Ru2Al3 [#139], substitutional Li impurity at the Al site (Li_Al) (next to 6 Al and 8 Ru), 1-in-15 replacement by r²SCAN -> lattice parameter along the a axis 3.087 Å, unit cell dimension c 14.18 Å, mean dopant–neighbour distance over the 14 closest atoms 2.786 Å, ΔV_atom/V_atom -0.054 %
(10-10)-oriented Sc4AgIn2Ga surface [#166], thickness t = 4.2 Å by GGA-PBEsol -> electronic density of states near the Fermi level (within about 0.2 eV) 1.115 states/eV per atom
(101)-oriented Ru2PtAl3 surface [#123], thickness t = 8.6 Å by GGA-PBEsol -> theoretical energy gap 0.00 eV
(10-10)-oriented Ta2RuN3 surface [#189], thickness t = 8.9 Å by WC -> vacuum work function 4.59 eV